Simulation summary

- 1T-TaS$_2$, S-site O, doped with 25% oxygen: rVV10 density of states within about 0.4 eV of the Fermi level 0.590 states/eV per atom
- monteponite (CdO), Cd-site Na, doped with 6.25% sodium: HSE06 density of states within about 0.4 eV of the Fermi level 0.410 states/eV per atom
- Ir-Ni compound Ir$_3$Ni (space group P4/mmm), neutral Ni-on-Ir antisite defect (next to 12 Ir), 32-atom cell, Ir-rich growth conditions: PET-OMat-S (machine-learned potential) formation energy 0.0 eV
- Cl4 Cs2 I2 Pd1 (space group I4/mmm), Cs-site Sr, 1 of 8 replaced: r2SCAN substitution energy -1.6 eV
- Ca-Au-Bi compound Ca$_8$AuBi$_5$ (space group I$\bar{4}$), neutral C in an interstitial position, 28 atoms/cell: optB86b-vdW theoretical gap between filled and empty levels 0.137 eV
- Zr-Pt-Zn-In compound ZrPtZnIn, (110) surface slab, t ≈ 9 Å, outermost In atoms replaced with Al: PBEsol electron affinity 4.4 eV
- Cd3 Mg1 S2 Te2 (space group Cm): PBEsol formation energy -0.6 eV/atom
- La-Pt-Al compound La$_2$PtAl$_3$ (space group R$\bar{3}$m), neutral Pt-site vacancy, relative to the pure elements, supercell of 24 atoms: r2SCAN+SOC formation energy 3.0 eV
- AuAgIn (space group P4/nmm), (001) surface, 8.7 Å film: HSE06 (remark: doubtful: it includes the strain energy of another functional's geometry) surface energy 0.8 J/m2
- LaY$_5$As$_6$ (lanthanum yttrium arsenide) (space group C2/m), neutral He in an interstitial position, relative to the pure elements, supercell of 36 atoms: r2SCAN+SOC (remark: doubtful: it includes the strain energy of another functional's geometry) formation energy 1.7 eV
- Nb-Ir compound NbIr$_3$ (space group Pm$\bar{3}$m): OFR2 density of states within about 0.4 eV of the Fermi level 0.432 states/eV per atom
- ordered Sn$_{0.8}$Ge$_{0.2}$Te (1 0 0) (space group I4), 4.9 Å thick layer: LDA electron affinity 4.1 eV
- Ba-In-Bi compound Ba$_3$In$_2$Bi$_4$, (010) surface slab, thickness ≈ 7 Å, indices referred to the ordered cell: HSE06 (remark: doubtful: this k-mesh is coarse for a metal) electron affinity 3.1 eV
- Hf$_5$TiN$_5$ (hafnium titanium nitride) (space group C2/m), (1 0 0) slab, 14.1 Å thick layer: SCAN+rVV10 (remark: doubtful: it includes the strain energy of another functional's geometry) surface energy 3.3 J/m2
- Sr-Sc-Pd-Al compound SrScPd$_2$Al (space group I$\bar{4}$m2), Al-site Pb, 1 of 5 replaced: HSE06 substitution energy 0.4 eV
- β-B$_2$O$_3$ (0 1 0) (space group Cmc2$_1$), 9.2 Å thick layer: r2SCAN electron affinity 0.9 eV
- Ti-Ru-Al compound TiRuAl$_5$ (space group P4/mmm), Ti-site Hf, 1 of 4 replaced: r2SCAN+SOC density of states within about 0.4 eV of the Fermi level 0.383 states/eV per atom
- In1 Si1 Te3 (space group P$\bar{3}$1m), In-site Pt, 1 of 6 replaced: r2SCAN+D3(BJ) lattice constant a 7.024 Å, lattice constant c 7.104 Å, mean distance from the doped site to its 6 nearest neighbours 2.767 Å, change in volume per atom -2.785 %
- RbCoBiCl6 (space group P312): SevenNet-0 (machine-learned potential) lowest optical phonon at the zone centre (negative if imaginary) 33.24 cm⁻¹
- PrCuSb$_2$ (praseodymium copper antimonide) (space group P4/nmm), (1 0 0) slab, 4.3 Å thick layer: rVV10+U density of states within about 0.2 eV of the Fermi level 0.622 states/eV per atom, spin polarisation near the Fermi level 16.85 %, largest spin moment on one atom 2.003 μB
- Hf3PdNiAuAl3 (space group P3): LDA density of states within about 0.4 eV of the Fermi level 0.549 states/eV per atom
- anatase HfO$_2$ (1 1 0), 5.6 Å thick layer: r2SCAN ionization potential 7.0 eV
- KNaTl$_2$O$_2$ (potassium sodium thallium oxide) (space group Cm), (0 1 0) slab, 5.3 Å thick layer: HSE06 ionization potential 3.7 eV
- Hf6PtSn (space group Pm-3), neutral Pt vacancy, 32-atom cell: r2SCAN mean outward shift of the defect site's first shell of neighbours 0.084 Å, largest shift of a host atom 0.089 Å
- Sr-Ir-Zn compound SrIr$_5$Zn$_7$ (space group C2), neutral Ir-on-Zn antisite defect (next to 4 Ir and 6 Zn), relative to the pure elements, supercell of 26 atoms: r2SCAN+SOC (remark: doubtful: it includes the strain energy of another functional's geometry) formation energy 1.2 eV
- Ge3 Te4 (space group R$\bar{3}$m), 2D sheet, 2 monolayers: BEEF-vdW work function 5.1 eV
- Mo1 Se3 Ta1 Te1 (space group Cm): r2SCAN+rVV10 formation energy -0.7 eV/atom
- RbKS (space group Pnma), (001) surface, 9.4 Å film: LDA (remark: doubtful: it includes the strain energy of another functional's geometry) surface energy 0.3 J/m2
- Al$_2$InSb$_3$ (aluminum indium antimonide) (space group Cmc2$_1$): HSE06 theoretical band gap 1.3 eV
- CaFeC (calcium iron carbide) (space group P4/nmm), (1 0 1) slab, 12.6 Å thick layer: HSE12s density of states within about 0.2 eV of the Fermi level 0.285 states/eV per atom
- Zr-Mn-Pb compound Zr$_6$MnPb$_2$ (space group P$\bar{6}$2m): optB88-vdW density of states within about 0.4 eV of the Fermi level 1.084 states/eV per atom
- As6 B4 Ga1 In3 Sb2 (space group P1): PBEsol density of states within about 0.4 eV of the Fermi level 0.178 states/eV per atom, energy of mixing from In2B2As3Sb and Ga2B2As3Sb in the Cm structure 3.227 meV/atom